First-principles data

[the study of a defect (r2SCAN, against HSE06's band edges, with one trapped carrier's self-interaction removed)] BaSiS3 [Pnma], Ag on Ba's site: defect formation energy (DFE) with EF at the center of the band gap, under defect-favoring growth conditions = 0.30 eV
[r2SCAN meta-GGA] alpha-MoSi2: ρ = 6.30 g/cm^3, energy above the convex hull of competing phases = -147 meV atom⁻¹, energy of cohesion = 5.45 eV/atom, density of states at the Fermi energy = 0.07 per eV per atom; vs experiment: density = 6.26 g/cm³ (tetragonal, theoretical density)
[r2SCAN meta-GGA] Föppl-structure Li2O2(10-11): surface energy γ = 0.89 J m-2
[RPBE] Mg5Co2Ti7N14(100) [C2/m], slab: large: hydrogen adsorption energy calculated with the RPBE functional = -0.94 eV, ΔE_OH* (RPBE) = -0.16 eV, RPBE-calculated ΔE_ads(H) − ΔE_ads(OH) = -0.78 eV